{"formula": "C12H8O4Pb", "sg": "C2/c, no. 15", "xc": "r2SCAN+rVV10", "E(VB) − E(VB−1) [eV]": 0.00}
{"formula": "double perovskite Ca2GaNbO6", "xc": "r²SCAN", "E(VB) − E(VB−1) [eV]": 0.00}
{"formula": "RbMg(NH)(NH2)", "sg": "Pnma", "xc": "r2SCAN+rVV10", "E(VB) − E(VB−1) [eV]": 0.00}
{"formula": "Mg(NO3)2·6H2O", "sg": "P2_1/c, no. 14", "xc": "r2SCAN+rVV10", "E(VB) − E(VB−1) [eV]": 0.00}
{"formula": "Nb3TeBr4Cl3", "sg": "P3m1, no. 156", "xc": "r2SCAN+rVV10", "E(VB) − E(VB−1) [eV]": 0.00}
{"formula": "SrPTe3", "sg": "P21/c", "xc": "r2SCAN+rVV10", "E(VB) − E(VB−1) [eV]": 0.00}
{"formula": "Na2CaMgBi2", "sg": "Pmc2_1, no. 26", "xc": "r2SCAN+rVV10", "E(VB) − E(VB−1) [eV]": 0.10}
{"formula": "C4H12N4O6", "sg": "C2/c, no. 15", "xc": "r2SCAN+rVV10", "E(VB) − E(VB−1) [eV]": 0.00}